We ran r²SCAN on Hf-doped anatase TiO2 (I41/amd) with 3.12% of the Ti sites substituted (9.1×10²⁰ cm⁻³) (neutral dopants arranged periodically, cell fixed to the undoped r2SCAN cell) (remark: not checked against measurements) and found that its average linear lattice strain if the cell were allowed to relax is 0.219 %, its stress-free strain along c is 0.360 %, its lattice strain perpendicular to the c axis upon cell relaxation is 0.149 %, its (Δa/a)/N_dopant is 2.40 Å³ and its calculated band gap change due to dopant-induced lattice strain alone is 0.000 eV.
We ran DD-r²SCAN on Nb_Si in 4H-SiC (charge-state-specific ground-state geometry) (remark: not checked against measurements) and found that its V_rel (q = +1, E_F = VBM) is 7.1 Å³, its relaxation volume in charge state +1 with the Fermi level at the conduction band minimum is 7.6 Å³, its change in formation energy per unit tensile biaxial strain in the (001) plane for charge state +1 with the Fermi level at the valence band maximum is -269 meV/% and its formation energy strain slope, uniaxial tension ∥ [100], q = +1, E_F − E_VBM = 0 is -107 meV/%.
We ran r²SCAN on the 36 Ga atoms in amorphous InGaO_x (In/Ga = 1/1) (defect-free quenched configuration #6) (remark: such values missed their lab check; a learned potential made the glass) and found that its overall mean magnitude of the ⁷¹Ga NMR quadrupolar coupling C_Q is 17.6 MHz, its mean absolute value of C_Q (eQV_zz/h) for ⁷¹Ga in the 17 GaO4 units is 16.9 MHz and its mean absolute value of C_Q (eQV_zz/h) for ⁷¹Ga in the 17 GaO5 units is 18.0 MHz.
When Cu(acac)2 adsorbed on Al-terminated θ-CuAl2(001) precovered with 1.6 CH3CH(CH2)CH3 per nm² (1.83 nm² cell, acac: acetylacetonate) is calculated with rev-vdW-DF2 (remark: this method missed its lab check on clean surfaces; the surface itself rearranges; a bond is so stretched that an adsorbate may be little more than its pieces; the layer rearranges into a lower form than its reference; an adsorbed state may be short-lived; it may split as it lands), the adsorption energy ΔE_ads (exothermic negative) is -4.93 eV.
We ran r²SCAN ΔSCF on an O atom (neighbours Ga at 1.80 Å (which has 4 O), Zn at 1.89 Å (4 O), Zn at 1.90 Å (4 O)) in amorphous GaZnO_x (Ga/Zn = 1/5) (defect-free quenched configuration #3) (remark: not checked against measurements; a learned potential made the glass) and found that its O 1s BE shift vs. mean O BE of the defect-free film is -0.14 eV.
We ran HSE06 on r²SCAN geometries on a Ga atom (neighbours O at 1.80, 1.80, 1.87 and 1.88 Å; nearest metal Zn at 2.73 Å; 3.31 Å from the defect) at interstitial H (charge +1; as a hydroxyl; nearest metals Zn at 2.4 Å, Zn at 2.4 Å, Zn at 2.6 Å, Ga at 2.7 Å and Zn at 2.7 Å) in amorphous GaZnO_x (Ga/Zn = 1/1) (remark: such values missed their lab check; a learned potential made the glass; includes a lasting rearrangement of the glass) and found that its ⁷¹Ga QCC (C_Q) is -21.4 MHz and its EFG asymmetry parameter η is 0.21.
We ran r²SCAN ΔSCF on r²SCAN+rVV10 geometries on a C atom (bonded to N and 3 C) of intact adsorbed tBuNH2 on pristine copper (111) substrate (adsorption density 1.14 nm⁻²) (remark: its lab check passed, but had no case like this; the hole is probably overscreened in this small cell) and found that its BE(C 1s) relative to the Fermi edge with single-line experimental calibration is 286.53 eV.
We ran transition-state theory on r²SCAN+rVV10 on one H2 molecule in amorphous In2O3 (at one cell's bottleneck, in a ring of 4 In and 4 O atoms, centred 1.81 Å from the nearest atom of the undisturbed glass, closest contact H to O 1.89 Å) (remark: not checked against measurements; a learned potential made the glass; bonds of the glass change; for the intact gas, which may also react with the glass; uncertain by an order of magnitude or more; a real film may be far more permeable) and found that its decadic logarithm of the gas permeability coefficient in mol·m⁻¹·s⁻¹·Pa⁻¹ for that cell at infinite dilution and 25 °C is -42.6, its decadic logarithm of the gas permeability coefficient in mol·m⁻¹·s⁻¹·Pa⁻¹ for that cell at infinite dilution and 200 °C is -31.9 and its decadic logarithm of the gas permeability coefficient in mol·m⁻¹·s⁻¹·Pa⁻¹ for that cell at infinite dilution and 400 °C is -26.5.
When As on Ga's site next to O on As's site in zinc-blende GaAs (space group F-43m) (charge 0, spin 1/2, about C3v symmetry, nucleus: As with 3 Ga at 2.45 to 2.48 Å and 1 As at 2.49 Å, 2.49 Å from the atom with the most spin, mean of 3 alike) is calculated with HSE (remark: this charge is never the stable one; the cell is far too small for this state; the isotropic part lacks core polarization; in a test radical the isotropic part was over 25% off the all-electron value), the ⁷⁵As isotropic hfcc is 124 MHz and the ⁷⁵As anisotropic hyperfine constant b (A∥ = a + 2b) is 7.31 MHz.
When Mo on Sn's site in rutile SnO2 (space group P42/mnm) (charge 0, spin 1, about C2h symmetry, nucleus: Mo with 6 O at 2.01 to 2.06 Å, part of the defect and with the most spin) is calculated with PBEsol on HSE06 geometries (remark: not a gapped ground state in this method), the net unpaired spin inside the atomic Voronoi polyhedron is 1.295 electrons.
When an O atom (bonded to 1 In and 2 Zn; 2.67 Å from the defect) at interstitial H (charge -1; as H on metal; nearest metals Zn at 1.6 Å, In at 2.0 Å, In at 2.7 Å, Zn at 2.7 Å and Zn at 2.8 Å) in amorphous InZnO_x (In/Zn = 1/1) is calculated with r²SCAN (remark: such values missed their lab check; a learned potential made the glass; usually not the lowest form at this charge; includes a lasting rearrangement of the glass), the nuclear quadrupole coupling constant C_Q of ¹⁷O is 5.41 MHz and the EFG asymmetry parameter η is 0.47.
When an O atom (bonded to 3 Ga at 1.84 to 1.88 Å) in am-Ga2O3 (defect-free quenched configuration #7) is calculated with r²SCAN (remark: such values missed their lab check; a learned potential made the glass), the nuclear quadrupole coupling constant C_Q of ¹⁷O is 5.71 MHz and the EFG asymmetry parameter η is 0.15.
When NH2 adsorbed on Rh(211) precovered with 1.7 (MeCp) per nm² (1.78 nm² cell) is calculated with rev-vdW-DF2 (remark: this method missed its lab check on clean surfaces; the layer has a lower arrangement that the search missed; the clean surface's cell may differ in width), the E_ads − E_ads(clean surface), positive if weaker is 0.07 eV.
When an O atom (bonded to 3 In and 1 Zn; 3.85 Å from the defect) at interstitial H (charge +1; as a hydroxyl; nearest metals In at 2.3 Å, In at 2.6 Å, In at 2.7 Å, In at 2.9 Å and In at 3.3 Å) in amorphous In-Ga-Zn oxide (In:Ga:Zn = 3:1:1) is calculated with LAK on r²SCAN geometries (remark: such values missed their lab check; a learned potential made the glass; includes a lasting rearrangement of the glass), the nuclear quadrupole coupling constant C_Q of ¹⁷O is -1.43 MHz.
We ran r²SCAN+rVV10 on a loss peak (mostly the symmetric N-H stretch of NH2 bonded to two Mo) in the infrared difference spectrum (after less before, reacting groups only, field normal to the surface, 20 cm-1 line width) of the step NH2* → NH* + H* (earlier: NH2 is adsorbed alone) on bare Mo(110) (1.1 nm² cell) (remark: such values missed their lab check in r2SCAN+rVV10; the product may have lower forms) and found that its harmonic vibrational wavenumber ν̃ is 3409 1/cm.
When ZrO2 + 12.5 at.% Pr (cation basis), orthorhombic Pbca, antipolar, with 3.12% of O sites empty to balance the dopant charge (zero pressure, one Zr28Pr4O62 SQS) is calculated with HSE06 on r²SCAN+rVV10 geometries (remark: not checked against measurements; the polar phase is strongly distorted; 4f levels left out), the energy of the highest filled state with respect to the polar Pca2_1 phase's, with the anions as the alignment reference is -0.06 eV and the CBO with respect to the polar Pca21 phase, aligned at the anions is -0.06 eV.
When a C atom (in a molecule with no bond to the surface; bonded to 2 H, O and C; one of 3 alike) of intact adsorbed (3-aminopropyl)triethoxysilane on hydroxylated α-Al2O3(0001), with 15.3 bridging OH per nm² (coverage 0.73 per nm²) is calculated with r²SCAN+rVV10, the shortest C–H bond length is 1.09 Å, the C-H bond length (max) is 1.10 Å, the bonded C–O distance is 1.43 Å, the C–C bond length is 1.51 Å and the z coordinate relative to the highest non-hydrogen atom of the slab without adsorbate is 3.1 Å.
When Ru_Al in AlN (q = -2, S = 3/2, without phonon–carrier scattering, orientational average) is calculated with PBEsol (partly with r²SCAN force constants) + T-matrix and Boltzmann transport (remark: the same calculation in r2SCAN missed its lab check on dopants that give free carriers; the defect's scattering is probably a little low; leaves out scattering by the defect's spin or reorientation), the defect concentration for a 10% reduction in lattice thermal conductivity at room temperature is 2.1e+18 per cm³ and the defect concentration for a 50% reduction in lattice thermal conductivity at room temperature is 3.4e+19 per cm³.
When N_O in MgO (spin state with total moment 1 μB for defect charge +2 and 2 μB for defect charge +1) is calculated with r²SCAN (remark: one charge is never the lowest (negative U); a lower electronic state was found; one vibration describes it poorly; one charge would lose its carrier to a band; from an extrapolated curve; such barriers missed their lab check, and real ones can be far lower), the classical barrier to electron trapping by the defect in charge state +2, from configuration-coordinate curves is 0.17 eV and the classical h⁺ capture barrier (CCD curve crossing, q_initial = +1) is 1.60 eV.
We ran r²SCAN on ZnSe (space group F-43m) (under [111] uniaxial tensile stress) and found that its strain energy at 13.6% tensile strain is 115.9 meV per atom, its strain energy at 15% tensile strain is 135.5 meV per atom and its strain energy at 17.5% tensile strain is 167.9 meV per atom.
We ran rev-vdW-DF2//r²SCAN+rVV10 on the reaction OH* + H2S → SH* + H2O (surface group's replacement) on hydroxylated anatase TiO2(001) with 4.7 terminal OH/nm² (cell cross-section 1.28 nm² parallel to the surface) (remark: not checked against measurements) and found that its energy barrier measured from the adsorbed state is 0.82 eV, its transition-state energy relative to the separated reactants is 0.38 eV, its reverse activation barrier measured from the adsorbed final state is 0.23 eV and its overall reaction barrier, maximum energy rise from any state to a subsequent state, including product desorption is 1.04 eV.
We ran optB88-vdW//rev-vdW-DF2 on the decomposition of SiH4* to SiH3* + H* over silicon-terminated tetragonal WSi2(112) with preadsorbed tungsten (18.5 atoms/nm²) (1.24 nm² of surface per periodic cell) (remark: the same calculation in rev-vdW-DF2 missed its lab check on clean surfaces' barriers; the surface itself rearranges; the layer rearranges into a higher form than its reference, and a lower one may exist; the layer is metastable; only an estimate, as no saddle converged) and found that its transition-state energy relative to the gas-phase reactant is -2.26 eV.
When the reaction O-H* + GeH4 → O-GeH3* + H2 (first ligand exchange) on α-cristobalite SiO2(101) with 4.9 single silanols per nm² (1.63 nm² cell) is calculated with transition-state theory on HSE06-D3(BJ)//r²SCAN+rVV10 (remark: r2SCAN+rVV10 missed its lab check on barriers), the log_10 k(300 °C) for barrier crossing by the adsorbed reactant (k in s⁻¹) is -5.2 and the log_10 k(400 °C) for barrier crossing by the adsorbed reactant (k in s⁻¹) is -2.7.
When the etch step (*N)2(*NH)SiF + HCl(g) → (*N)(*NH)SiClF + *NH (HCl breaking the Si-N back bond (to *N)) on β-Si3N4(0001) with 6.0 × 10^14 cm⁻² NH2 and 6.0 × 10^14 cm⁻² NH (simulation cell with a 1.50 nm² cross-section parallel to the surface) is calculated with RPBE//r²SCAN+rVV10 (remark: not checked against measurements; a proton is already shared or passed in the adsorbed state), the adsorption energy of the reactant in the initial state, negative when bound is -0.52 eV.
When Sc_Hf-Va_O in ordered Hf0.5Zr0.5O2 (space group Pc) (at an O site coordinated by 2 Hf and 1 Zr (mean distance 2.11 Å), magnetic moment 1 μB in charge state 0 and 0 μB in charge state -1, metastable configuration in charge state -1) is calculated with HSE, the ΔQ (0/-1) is 2.34 amu^½ Å and the peak atomic displacement for the 0/-1 charge-state pair is 0.12 Å.
We ran a collision-limit estimate on ωB97M-V//PBE0-D3(BJ) on the gas-phase reaction Ti(iBu)(OMe)3 → Ti(OMe)3 + iBu (remark: not checked against measurements) and found that its upper limit of log10 k∞ (k∞ in s⁻¹) at 200 °C is -3.2, its upper limit of log10 k∞ (k∞ in s⁻¹) at 300 °C is 1.1 and its upper limit of log10 k∞ (k∞ in s⁻¹) at 400 °C is 4.0.
We ran PBEsol ΔSCF on r²SCAN+rVV10 geometries on an F atom (in F3Si; bonded to Si, and to Hf of the surface) of reacted SiF4 (split into F3Si (on Hf and O) and F (on Hf)) on fluorinated monoclinic HfO2(001) with 7.6 × 10¹⁴ bridging F atoms/cm² (adsorption density 0.95 nm⁻²) (remark: not checked against measurements; one of several forms of this termination; the surface is metastable, as it has a lower form; other products may be lower) and found that its F 1s core-level shift (CLS) from the line of F bound to Si in gas-phase SiF4 is -0.93 eV.
When the band of the rock of CH3 bonded to Si (2 modes per cell) at the reacting site after the step SiH3CH3(g) → SiH3* + CH3* (at the two atoms of one dimer (bare Si and bare Ge)) on otherwise H-passivated Si(001)-(2×1) surface (cell covering 2.4 square nanometres) is calculated with r²SCAN+rVV10 (remark: the product may have lower forms), the harmonic wave number of the lowest-energy mode in the band is 779 1/cm and the ω_harm (highest mode of the band) is 783 1/cm.
When one NH3 molecule in TiSi2O6 in non-crystalline form (at one cell's bottleneck, in a ring of 3 Ti, 3 Si and 6 O atoms, centred 1.84 Å from the nearest atom of the undisturbed glass, closest contact H to O 2.00 Å) is calculated with r²SCAN+rVV10 (remark: a learned potential made the glass), the jump distance is 4.2 Å, the maximum host-atom displacement between the endpoints of the migration step is 0.4 Å, the diffusion barrier of that individual hop from its less stable site, with coarser settings is 0.67 eV and the migration energy E_m for that individual jump from its deeper side, computed with coarser settings is 1.02 eV.
We ran G0W0@ωB97X-D3(BJ)//ωB97X-D3(BJ) on gaseous Ru(NMe2)2 (name: bis(dimethylamido)ruthenium) (remark: not checked against measurements) and found that its binding energy of occupied level 7, counted from the highest, with levels of like energy grouped is 8.8 eV, its binding energy of occupied level 8, counted from the highest, with levels of like energy grouped is 9.5 eV, its binding energy of occupied level 9, counted from the highest, with levels of like energy grouped is 11.4 eV, its binding energy of occupied level 10, counted from the highest, with levels of like energy grouped is 11.9 eV, its binding energy of occupied level 11, counted from the highest, with levels of like energy grouped is 12.4 eV and its binding energy of occupied level 12, counted from the highest, with levels of like energy grouped is 12.9 eV.
We ran r²SCAN on an In atom (with a share of the trapped electrons; neighbours O at 2.17, 2.20 and 2.29 Å; nearest metal In at 2.92 Å; 4.08 Å from the defect) at an O vacancy holding one H (charge -1; as H on metal; the missing O was bonded to 2 In and 2 Ga; nearest metals Ga at 1.8 Å, In at 2.4 Å, Ga at 2.5 Å, In at 3.1 Å and In at 3.3 Å) in amorphous In-Ga-Zn oxide (In:Ga:Zn = 2:3:1) (remark: not checked against measurements; a learned potential made the glass; it may ionize in a larger cell; metals trap two of the electrons, and in HSE06 such forms are almost never as stable as charge +1; without the cell's charged background, about 0.2 eV higher per unit of positive charge; with the core hole its sign may differ) and found that its ΔE_B(In 1s, initial state) with respect to the pristine-film In average is 0.11 eV and its In 1s binding energy shift in the initial-state approximation, relative to the same atom without the defect is -0.55 eV.
When the exchange reaction NiHCl(g) + BH3(g) → NiH2(g) + BH2Cl(g) is calculated with collision-limit rate theory on r²SCAN-D4//ωB97X-D3(BJ) (remark: not checked against measurements; no saddle was found, and the real rate may be far lower; a ground state's spin is unsure; the pair may be trapped as a complex), the log10 rate constant (upper bound, cm3 molecule-1 s-1, 100 °C, high-P limit) is -15.6, the log10 rate constant (upper bound, cm3 molecule-1 s-1, 200 °C, high-P limit) is -14.3, the log10 rate constant (upper bound, cm3 molecule-1 s-1, 300 °C, high-P limit) is -13.3 and the log10 rate constant (upper bound, cm3 molecule-1 s-1, 400 °C, high-P limit) is -12.7.